First-principles data

r2SCAN predicts that rhombohedral Sn2In3AuS8 [R3m, rhombohedral] has an ε1 at 633 nm of 8.9 and an ε″(633 nm) of 4.8. r2SCAN predicts that Ca3Ga4Al7 [C2/m] has an ε1 at 633 nm of -1.4 and an ε″(633 nm) of 31.